The (010) face of Hf2RuPdBi2 in I-42d (6.8 Å film) was studied in HISS+SOC (remark: doubtful: it includes the strain energy of another functional's geometry), where its E_surf equals 1.5 J/m².

Within hybrid DFT (HSE06), the (110) surface of Mg2Pd3Zn in P4/mmm (8.4 Å film) (remark: doubtful: it includes the strain energy of another functional's geometry) is found to have an E_surf of 1.2 J/m².

The (111) face of Pt3In8Ga in Pm-3m (3.7 Å film) was studied in hybrid DFT (HSE06) (remark: doubtful: it includes the strain energy of another functional's geometry), where its E_surf equals 0.7 J/m².

The (110) face of AuAg6Zn2 in C2/m (11.4 Å film) was studied in r2SCAN+SOC (remark: doubtful: it includes the strain energy of another functional's geometry), where its E_surf equals 1.1 J/m².

Within DFT (PBEsol), the (10-10) face of HfAu2Al in P63/mmc (7.6 Å film) is found to have an E_surf of 1.8 J/m².

The (10-10) face of AgAlS2 in R-3m (10.1 Å film) was studied in PET-OMat-S+D3(BJ) (machine-learned potential), where its E_surf equals 1.2 J/m².

The (11-20) face of YScAsTe in R3m (4.0 Å film) was studied in hybrid DFT (HSE06) (remark: doubtful: it includes the strain energy of another functional's geometry), where its E_surf equals 0.9 J/m².

The (100) face of TiAgIn in C2/m (14.3 Å film) was studied in WC (remark: doubtful: it includes the strain energy of another functional's geometry), where its E_surf equals 1.3 J/m².

The (11-20) face of Co3NiCu2 in P-6m2 (7.4 Å film) was studied in hybrid DFT (HSE06) (remark: doubtful: it includes the strain energy of another functional's geometry), where its E_surf equals 1.4 J/m².

The (001) surface of HfAuIn in Cmcm (8.4 Å film) was studied in r2SCAN+SOC (remark: doubtful: it includes the strain energy of another functional's geometry), where its E_surf equals 1.4 J/m².

Within optPBE-vdW, the (11-20) face of MgScAu2 in P63/mmc (11.3 Å film) (remark: doubtful: it includes the strain energy of another functional's geometry) is found to have an E_surf of 1.2 J/m².

The (101) face of Zn2GeTe4 in I-42m (10.6 Å film) was studied in hybrid DFT (HSE06), where its E_surf equals 0.2 J/m².

Within DFT (r2SCAN), the (10-10) face of MnAl5 in P6322 (4.1 Å film) (remark: doubtful: it includes the strain energy of another functional's geometry) is found to have an E_surf of 1.3 J/m².

The (110) face of Ba2V2O7 in C2/m (18.5 Å film) was studied in PET-OMAD-S (machine-learned potential) (remark: doubtful: the cells may differ in a second way, such as a distortion that only some of them made, so their differences needn't come from the stated change), where its E_surf equals 0.4 J/m².

The (110) face of TaPd in P4/mmm (9.8 Å film) was studied in MACE-MPA-0 (machine-learned potential), where its E_surf equals 2.3 J/m².

The (110) surface of Zn3Al in P4/mmm (9.8 Å film) was studied in r2SCAN+D3(BJ), where its E_surf equals 1.4 J/m².

The (110) face of Ni7Cu3 in C2/m (10.1 Å film) was studied in DFT (PBEsol), where its E_surf equals 2.6 J/m².

The (010) surface of KMnCl3 in P21/m (7.8 Å film) was studied in HISS (remark: not the ground state; doubtful: it includes the strain energy of another functional's geometry), where its E_surf equals 0.1 J/m².

Within WC, the (100) face of CaInAs in P4/nmm (12.5 Å film) (remark: doubtful: it includes the strain energy of another functional's geometry) is found to have an E_surf of 0.8 J/m².

The (101) face of Co5Si in P4/mmm (7.4 Å film) was studied in DFT (PBEsol), where its E_surf equals 2.6 J/m².

Within PET-OMAD-S (machine-learned potential), the (010) surface of TlCdBr3 in Pnma (6.1 Å film) is found to have an E_surf of 0.2 J/m².

Within rev-vdW-DF2, the (10-10) face of La2Rh3Zn in P63/mmc (14.5 Å film) (remark: doubtful: it includes the strain energy of another functional's geometry) is found to have an E_surf of 1.5 J/m².

The (10-10) face of ZrPo in P63/mmc (9.8 Å film) was studied in r2SCAN+SOC (remark: doubtful: it includes the strain energy of another functional's geometry), where its E_surf equals 0.5 J/m².

Within MACE-MPA-0 (machine-learned potential), the (101) face of Pt4GaSn in P4/mmm (10.2 Å film) is found to have an E_surf of 1.3 J/m².

Within DFT (PBEsol), the (110) face of YIrGe in Pnma (7.2 Å film) is found to have an E_surf of 2.0 J/m².

Within hybrid DFT (HSE06), the (100) surface of ScNbSi in I4/mmm (5.7 Å film) (remark: doubtful: it includes the strain energy of another functional's geometry) is found to have an E_surf of 2.1 J/m².

The (110) surface of Cs2TaBr2I4 in C2/m (12.9 Å film) was studied in hybrid DFT (HSE06) (remark: doubtful: it includes the strain energy of another functional's geometry), where its E_surf equals 0.0 J/m².

The (111) surface of AuCu3-type YTl3 in Pm-3m (10.8 Å film) was studied in DFT (r2SCAN), where its E_surf equals 0.6 J/m².

Within DFT-LDA, the (11-20) face of Mo2CrRuN4 in P3m1 (5.6 Å film) (remark: doubtful: it includes the strain energy of another functional's geometry) is found to have an E_surf of 2.6 J/m².

Within r2SCAN+SOC, the (110) surface of TiMoGe4 in F222 (6.4 Å film) (remark: doubtful: it includes the strain energy of another functional's geometry) is found to have an E_surf of 1.2 J/m².

Within HSEsol, the (11-20) face of rhombohedral BaBiO3 in R-3 (12.4 Å film) (remark: doubtful: it includes the strain energy of another functional's geometry) is found to have an E_surf of 0.6 J/m².

Within DFT (PBEsol), the (10-10) surface of FeNi2 in P-62m (11.7 Å film) is found to have an E_surf of 2.4 J/m².